DFT results

TASK run on anti-NiAs-type NbN finished: density of states within about 0.4 eV of the Fermi level = 0.177 states/eV per atom
HSE06+D3(BJ) run on 1T-NbS₂, Si-on-S substitution (SiS), with 2.78% silicon (remark: doubtful: the cell isn't fully relaxed) finished: density of states within about 0.4 eV of the Fermi level = 0.277 states/eV per atom